Calculated properties

With r²SCAN, we obtain for Hf-site Zr in Al8 Co1 Hf2 (#123) (site fraction 1/8) a substitution energy E_sub of -0.39 eV. Calculations on S substituting for Te in BeTe (P42/mnm) (1 in 16) with PBEsol+D3 (remark: doubtful: it includes the strain energy of another functional's geometry) yield a substitution energy E_sub of -1.27 eV. With HSE06, we obtain for Al-site In (site 1 of 3) in Al5 Ru6 Ti1 (#12) (site fraction 1/15) a substitution energy E_sub of 2.01 eV. With r2SCAN+SOC, we obtain for Sc substituting for Ca (next to 4 Ca and 12 Pt) in Ca3Pt8In (Cm) (1 in 9) (remark: doubtful: it includes the strain energy of another functional's geometry) a substitution energy E_sub of 0.15 eV.